epsilon-InNi by r2SCAN -> a-axis resistivity at room temperature 25 micro-ohm cm, ρ_c(300 K) 3.5 micro-ohm cm
ZnNb2Hf2 (I4/mmm) by r2SCAN -> a-axis resistivity at room temperature 28 micro-ohm cm, ρ_c(300 K) 81 micro-ohm cm